Simulation summary

[DFT-r2SCAN] O diffusion along the coincidence interface of Cu(111) with C-terminated 3C-SiC(-1-1-1), matched at 13:9 surface cells, rotated by 13.9°, SiC strained by -1.4% and -1.4% (remark: this method missed its lab check; an idealized interface): E_m of interstitial O along [-101] = 1.20 eV, E_m of interstitial O along [1-21] = 1.20 eV